First-principles data

AgAlO2 (I-42d) | DFT (LDA) | E − E(R-3m) 182.3 meV/atom
Al4AsS3 (I4/mmm) | PET-OMAD-S (machine-learned potential) | volume per atom 16.9 Å^3/atom
ZrSnPtS6 (P3m1), +2.25% shear deformation between [1-100] and [0001] | DD-r²SCANH | calculated E_gap 1.38 eV
V2PtSi2 (Immm) | RPA@r²SCAN | ΔEf -0.47 eV per atom
MoB3 (R-3m), +1.6% biaxial strain parallel to (0001) | DFT (r2SCAN) | minimum optical phonon frequency ω_min at the Γ point (imaginary modes negative) 244.8 1/cm
ScPt2Cu (I4/mmm) | hybrid DFT (HSE06) | volume per atom 15.3 Å^3/atom
CsRbCd2P2 (P4mm) | MGGAC | me* 0.30 mₑ
CuGaC4N4 (P-43m) | hybrid DFT (HSE06) | calculated E_gap 4.67 eV
MnHgCl2 (C2/m), +0.8% biaxial strain parallel to (010) | hybrid DFT (HSE06) (remark: doubtful: it relaxed to a cell whose proportions differ from the given one's by over 8%) | calculated E_gap 2.65 eV
YNbN2 (P63/mmc) | optB88-vdW | ΔEf -1.74 eV per atom
HfZrB4 (Immm), using the HfTaB4 cell parameters | DFT (PBEsol) | electron-phonon coupling parameter 0.110 | electron mean free path at 300 K 59.50 nm
LaPtNiGa (R3m) | DFT (LDA) | density of states N(E) averaged over approximately EF ± 0.2 eV 0.600 states/eV per atom | mean Fermi speed 4.522 10⁵ m/s
In3Ga2B2Bi7 (R3m) | PET-OMAD-S (machine-learned potential) | ΔEf 0.40 eV per atom
ScW5 (Cmmm) | DFT (LDA) | density of states N(E) averaged over approximately EF ± 0.2 eV 0.624 states/eV per atom
MgZrAg (P4/nmm) | EAM (force field) (remark: doubtful: it relaxed to a cell whose proportions differ from the given one's by over 8%) | minimum optical phonon frequency ω_min at the Γ point (imaginary modes negative) 81.22 1/cm
RbBiSTe (R3m) | RPA@r²SCAN | ΔEf -0.82 eV per atom